First-principles data

When perovskite YbVO3 (001) (7.8 Å thick film) is calculated with r2SCAN meta-GGA (remark: doubtful: it includes the strain energy of another functional's geometry), the E_surf is 1.42 J/m2.
When the (110) surface of Ga2AsSb (Pmn21) (8.1 Å film) is calculated with HSE06 hybrid DFT, the calculated band gap is 1.13 eV. As measured, bulk GaAs0.5Sb0.5 (alloy, F-43m) has a band gap of 0.81 eV.
We ran DFT (PBEsol) on a neutral Ti vacancy in FeTi2O5 (P-1) (32-atom cell, from the pure elements) (remark: doubtful: two programs disagree under PBEsol) and found that its defect formation enthalpy ΔHf is 6.16 eV.
We ran SevenNet-l3i5 (machine-learned potential) on the (001) surface of K2MoO2S2 (C2/c) (8.2 Å film) and found that its E_surf is 0.12 J/m2.
When C1 K1 N1 Se1 (010) (Pbcm, #57) (10.0 Å thick film) is calculated with r2SCAN meta-GGA, the E_surf is 0.20 J/m2.
When a neutral Ga vacancy (site 3 of 3) in Ga7N3As4 (R3) (42-atom cell, from the pure elements) is calculated with DFT (PBEsol), the defect formation enthalpy ΔHf is 3.03 eV.
When La5 S4 Tl1 (I4/m, #87) is calculated with PET-MAD-S 1.6 (machine-learned potential), the single-crystal elastic constant C44 is 22.85 GPa, the ω_max(Γ) of the simulation cell is 236.1 cm⁻¹, the Poisson's ratio from the Hill-averaged bulk and shear moduli is 0.297, the vL (polycrystal) is 4.388 km s⁻¹, the vt (polycrystal) is 2.356 km s⁻¹ and the Debye temperature from elastic constants is 259.8 K.
When a neutral Na vacancy (next to 4 Bi, 1 Cs and 6 Na) in Bi2 Cs1 Na5 (P3m1, #156) (32-atom supercell, referenced to the pure elements) is calculated with PET-OMat-S (machine-learned potential), the defect formation enthalpy ΔHf is 0.93 eV.
When a neutral Zn vacancy (next to 1 As, 1 Br and 2 I) in As1 Br2 I1 Zn3 (Pm, #6) (28-atom supercell, referenced to the pure elements) is calculated with PET-MAD-S 1.6 (machine-learned potential), the defect formation enthalpy ΔHf is 2.11 eV.
We ran HSE06+D3(BJ) on Hf1 Te6 Ti1 (P1, #1) and found that its density of states N(E) averaged over approximately EF ± 0.4 eV is 0.262 states/eV per atom.
We ran DFT (PBEsol) on Ag6 Au3 Ni1 Rh2 (Cmmm, #65) and found that its enthalpy of formation is 0.15 eV/atom.
When Ir8 S3 Te9 (P1, #1) is calculated with DFT (PBEsol), the crystal density is 11.15 g/cm^3, the nearest-neighbor distance averaged over all atoms is 2.509 Å, the lattice parameter along the a axis is 6.607 Å, the lattice constant b is 6.674 Å, the length of lattice vector c is 9.401 Å and the average nearest-neighbor distance around S (CN = 4) is 2.521 Å.
When La2Ni4GeP3 (P-4m2) is calculated with r2SCAN meta-GGA, the lattice parameter along the a axis is 4.083 Å and the length of lattice vector c is 9.431 Å.
We ran rSCAN on Ta2SnTe6 (C2/m) (remark: doubtful: it includes the strain energy of another functional's geometry) and found that its enthalpy of formation is -0.33 eV/atom.
When a neutral Ga vacancy in Al1 Ga2 Sc2 (P4/mbm, #127) (30-atom supercell, referenced to the pure elements) is calculated with DFT (PBEsol), the defect formation enthalpy ΔHf is 1.79 eV.
We ran HSE06 hybrid DFT on O2 Sr1 Zn1 (10-10) (P3121, #152) (11.4 Å thick film) and found that its electron affinity χ is 1.87 eV.